Relaxed structures from a DFT study of these cases:
- a CuInP2S6-type monolayer of CuGaP2Se6 in its polar form; the polar form is taken with its dipole pointing up
- a CuInP2S6-type monolayer of CuGaP2Se6 at the transition state of uniform polarization reversal; the polar form is taken with its dipole pointing up

They can include metastable forms, forms that only their symmetry keeps from distorting, and reference structures, such as a clean host or a free molecule. Many lattices were held, and may come from another functional.

A free-standing sheet (1 Cu, 1 Ga, 2 P and 6 Se atoms), relaxed in r2SCAN+rVV10:
10
Lattice="5.4708 -3.1586 0 5.4708 3.1586 0 0 0 18" pbc="T T F"
Se 5.502 -1.046 7.302
Se 9.096 -1.029 7.302
Se 7.284 2.075 7.301
P 0 0 7.866
Ga 7.293 0.001 8.765
P 0.001 0 10.088
Cu 3.647 0 10.254
Se 7.199 -1.917 10.706
Se 9.002 0.875 10.706
Se 5.684 1.04 10.705

A free-standing sheet (1 Cu, 1 Ga, 2 P and 6 Se atoms), relaxed in r2SCAN+rVV10:
10
Lattice="5.4708 -3.1586 0 5.4708 3.1586 0 0 0 18" pbc="T T F"
Se 5.506 -1.019 7.358
Se 9.072 -1.04 7.359
Se 7.307 2.059 7.359
P 0.001 0 7.893
Cu 3.642 0 9
Ga 7.294 0 9
P 0.001 0 10.107
Se 7.307 -2.059 10.641
Se 5.506 1.019 10.642
Se 9.072 1.04 10.641

A free-standing sheet (1 Cu, 1 Ga, 2 P and 6 Se atoms), relaxed in r2SCAN+rVV10 while held at one point of the path of reversal:
10
Lattice="5.4708 -3.1586 0 5.4708 3.1586 0 0 0 18" pbc="T T F"
Se 5.505 -1.015 7.36
Se 9.07 -1.037 7.357
Se 7.304 2.062 7.359
P 5.469 -3.157 7.893
Cu 3.669 -0.017 9.001
Ga 7.295 -0.002 9.001
P 5.468 -3.157 10.107
Se 7.301 -2.057 10.645
Se 5.501 1.021 10.641
Se 9.067 1.043 10.639

A free-standing sheet (1 Cu, 1 Ga, 2 P and 6 Se atoms), relaxed in PBEsol with the lattice free:
10
Lattice="5.4352 -3.138 0 5.4352 3.138 0 0 0 18" pbc="T T F"
Se 1.843 -1.057 7.342
Se 5.429 -1.013 7.342
Se 3.598 2.07 7.342
P 0 0 7.898
Ga 7.247 0 8.79
P 0 0 10.124
Cu 3.623 0 10.275
Se 7.166 -1.873 10.736
Se 8.91 0.867 10.736
Se 5.665 1.007 10.736

A free-standing sheet (1 Cu, 1 Ga, 2 P and 6 Se atoms), relaxed in PBEsol:
10
Lattice="5.4352 -3.138 0 5.4352 3.138 0 0 0 18" pbc="T T F"
Se 1.842 -1.057 7.305
Se 5.428 -1.012 7.307
Se 3.598 2.071 7.306
P 0 0 7.862
Ga 7.246 0 8.754
P 0 0 10.088
Cu 3.624 0 10.24
Se 7.166 -1.874 10.7
Se 8.911 0.866 10.701
Se 5.666 1.007 10.701

A free-standing sheet (1 Cu, 1 Ga, 2 P and 6 Se atoms), relaxed in PBEsol:
10
Lattice="5.4352 -3.138 0 5.4352 3.138 0 0 0 18" pbc="T T F"
Se 8.996 -1.065 7.367
Se 5.45 -0.983 7.367
Se 7.294 2.047 7.367
P 0 0 7.891
Cu 3.624 0 9
Ga 7.247 0 9
P 0 0 10.109
Se 7.294 -2.047 10.633
Se 5.45 0.983 10.633
Se 8.996 1.065 10.633

A free-standing sheet (1 Cu, 1 Ga, 2 P and 6 Se atoms), relaxed in PBEsol while held at one point of the path of reversal:
10
Lattice="5.4352 -3.138 0 5.4352 3.138 0 0 0 18" pbc="T T F"
Se 8.996 -1.062 7.366
Se 5.45 -0.979 7.369
Se 7.293 2.051 7.368
P 5.434 -3.136 7.891
Cu 3.637 -0.011 9.001
Ga 7.248 -0.002 9.001
P 5.433 -3.137 10.109
Se 7.291 -2.048 10.635
Se 5.447 0.983 10.632
Se 8.993 1.066 10.632

A free-standing sheet (1 Cu, 1 Ga, 2 P and 6 Se atoms), relaxed in LDA with the lattice free:
10
Lattice="5.3805 -3.1064 0 5.3805 3.1064 0 0 0 18" pbc="T T F"
Se 1.858 -1.025 7.365
Se 5.339 -0.985 7.365
Se 3.564 2.01 7.365
P 0 0 7.903
Ga 7.174 0 8.782
P 0 0 10.117
Cu 3.587 0 10.264
Se 7.102 -1.844 10.72
Se 8.807 0.86 10.72
Se 5.613 0.984 10.72

A free-standing sheet (1 Cu, 1 Ga, 2 P and 6 Se atoms), relaxed in LDA:
10
Lattice="5.3805 -3.1064 0 5.3805 3.1064 0 0 0 18" pbc="T T F"
Se 1.856 -1.026 7.324
Se 5.338 -0.984 7.327
Se 3.562 2.012 7.325
P 5.38 -3.106 7.863
Ga 7.173 0.001 8.743
P 0.001 0 10.077
Cu 3.589 -0.001 10.227
Se 7.103 -1.845 10.68
Se 8.809 0.859 10.682
Se 5.614 0.985 10.681

A free-standing sheet (1 Cu, 1 Ga, 2 P and 6 Se atoms), relaxed in LDA:
10
Lattice="5.3805 -3.1064 0 5.3805 3.1064 0 0 0 18" pbc="T T F"
Se 8.897 -1.069 7.382
Se 5.386 -0.957 7.382
Se 7.239 2.027 7.381
P 0 0 7.895
Cu 3.587 0 9
Ga 7.174 0 9
P 0 0 10.105
Se 7.239 -2.027 10.619
Se 5.386 0.957 10.618
Se 8.897 1.069 10.618

A free-standing sheet (1 Cu, 1 Ga, 2 P and 6 Se atoms), relaxed in LDA while held at one point of the path of reversal:
10
Lattice="5.3805 -3.1064 0 5.3805 3.1064 0 0 0 18" pbc="T T F"
Se 8.897 -1.067 7.38
Se 5.386 -0.954 7.383
Se 7.238 2.03 7.382
P 5.38 -3.105 7.895
Cu 3.596 -0.008 9.001
Ga 7.175 -0.001 9.001
P 10.759 0 10.104
Se 7.236 -2.029 10.62
Se 5.383 0.958 10.618
Se 8.895 1.069 10.619
